First-principles data

[r2SCAN] ScMgZr intermetallic (P4/nmm): states at the Fermi level = 0.70 per eV per atom
[r²SCAN+rVV10] Sc3HfBi4 intermetallic (Cmmm): states at the Fermi level = 0.33 per eV per atom
[r2SCAN] Fe6Rh5Pt intermetallic (P2/m): states at the Fermi level = 0.72 per eV per atom
[r2SCAN] RuPd2Al3 intermetallic (P4/mmm): states at the Fermi level = 0.26 per eV per atom
[r2SCAN] barium palladium germanide BaPd2Ge2 (Cmcm): states at the Fermi level = 0.28 per eV per atom
[r2SCAN] BaPtCuAl5 (Imm2): states at the Fermi level = 0.28 per eV per atom
[r2SCAN] VRuRhZn (F-43m): states at the Fermi level = 0.12 per eV per atom
[r2SCAN] WMnNi6 intermetallic (P4/mmm): states at the Fermi level = 0.28 per eV per atom
[r2SCAN] NbNi2P2 (P-3m1): states at the Fermi level = 0.60 per eV per atom
[r2SCAN] La2Co4GaAl intermetallic (P-3m1): states at the Fermi level = 0.57 per eV per atom
[r2SCAN] Sc6IrZn5 (Cmmm): states at the Fermi level = 0.56 per eV per atom
[r2SCAN] Sr3Pt8Ag intermetallic (R3m): states at the Fermi level = 0.58 per eV per atom
[r2SCAN] MgPdAu6 intermetallic (P-6m2): states at the Fermi level = 0.36 per eV per atom
[r2SCAN] Ba2AgZn3Al4 intermetallic (P-4m2): states at the Fermi level = 0.48 per eV per atom
[r2SCAN] Ba2MgRh4Sb3 (P-4m2): states at the Fermi level = 0.70 per eV per atom
[r2SCAN] SrCo2SbN (Cmcm): states at the Fermi level = 0.27 per eV per atom
[r2SCAN] Ta3Nb3Ru2 intermetallic (Immm): states at the Fermi level = 0.42 per eV per atom
[r2SCAN] iron silicide Fe5Si (Cmmm): states at the Fermi level = 0.56 per eV per atom
[r2SCAN] tungsten cobalt aluminum carbide W9CoAl3C3 (P6_3/mmc): states at the Fermi level = 0.44 per eV per atom
[r2SCAN] ullmannite-type PdSbS: states at the Fermi level = 0.35 per eV per atom
[r2SCAN] IrPd4Pt4 intermetallic (I4/mmm): states at the Fermi level = 1.39 per eV per atom
[r2SCAN] MgAu7Ga2Bi2 intermetallic (C2/m): states at the Fermi level = 0.39 per eV per atom
[r2SCAN] BaSr2CaPt intermetallic (P4/mmm): states at the Fermi level = 0.65 per eV per atom
[r2SCAN] ScFePH (P4/nmm): states at the Fermi level = 0.17 per eV per atom